Formula; System; Functional; Remark; Solute segregation energy, referenced to an interstitial site in bulk Mo (negative values favour segregation) [eV]
carbon at the coincidence interface joining Mo(110) to a graphene bilayer; most stable interstitial site, one solute atom per 1.12 nm², matched at 16:22 surface cells, rotated by 6.2°, graphene strained by -0.1% and -2.6%; r2SCAN+rVV10; "not checked against measurements; an idealized interface, with no sites tried inside the graphene"; -1.84